{"formula": "Sc2TcO5", "sg": "P-1", "xc": "DFT (r2SCAN)", "volume per atom [Å³ per atom]": 12.1}
{"formula": "CaLa2ZrSe6", "sg": "P-31m", "xc": "DFT (r2SCAN)", "volume per atom [Å³ per atom]": 33.2}
{"formula": "La3Au5Si2", "sg": "P-6m2", "xc": "DFT (r2SCAN)", "formation enthalpy [eV per atom]": -0.83}
{"formula": "Ag3Ge2", "sg": "Imma", "xc": "DFT (r2SCAN)", "formation enthalpy [eV per atom]": 0.08}
{"formula": "Sc4Mn4Si7", "sg": "I4/mmm", "xc": "DFT (r2SCAN)", "volume per atom [Å³ per atom]": 14.9}
{"formula": "V3(PO4)2", "sg": "C2/m", "xc": "r2SCAN+U", "volume per atom [Å³ per atom]": 10.3}
{"formula": "ZrNbO4", "sg": "C2/m", "xc": "DFT (r2SCAN)", "bulk elastic modulus [GPa]": 179}
{"formula": "Li3Sc4Cr3O6(CO3)6", "sg": "P-1", "xc": "DFT (r2SCAN)", "crystallographic density D_x [g/cm³]": 3.31, "ΔE vs. competing phases [meV/atom]": 25, "atomization energy per atom [eV per atom]": 5.99}
{"formula": "AgSi2Te4", "sg": "P2/c", "case": "spin-paired calculation", "xc": "r2SCAN+rVV10", "theoretical smallest direct band-gap energy E_g,dir [eV]": 0.90}
{"formula": "K6Os3Nb3O12(BO3)4", "sg": "C2/m", "xc": "hybrid DFT (HSE06)", "theoretical smallest direct band-gap energy E_g,dir [eV]": 1.90}
{"formula": "Ca4P2Te", "sg": "I-42d", "xc": "DFT (r2SCAN)", "net spin moment [Bohr magnetons per atom]": 0.00}
{"formula": "NiHf2O5", "sg": "P21/c", "xc": "r2SCAN+U", "volume per atom [Å³ per atom]": 11.8}